| crystal | space group | case | functional | calculated direct band gap [eV] | measured |
|---|---|---|---|---|---|
| TaNbO5 | P2/m, monoclinic | - | WC | 1.584 | - |
| 4H-silicon carbide | - | +2.25% biaxial strain in the (0001) plane | GW (G₀W₀@PBEsol) | 4.272 | unstrained SiC (cubic, F-43m): smallest direct gap 6.0 eV (300 K) |
| γ-P3N5 | Imm2 | -3.6% biaxial strain in the (001) plane | PBE+D3(BJ) | 2.917 | - |
| Tl2BiSbS4 | C2/m, monoclinic | - | HSE | 0.414 | - |